First-principles data

compound, system, theory, remark, passivation energy relative to H2 molecules (negative if exothermic) with the Fermi level at Si midgap [eV]
O vacancy with 2 H atoms added near the interface between Si4O5N2 and Si(001), 1.5 Å from interface 1 on the amorphous Si4O5N2 side, HISS, one site in one model; not checked against measurements, -0.29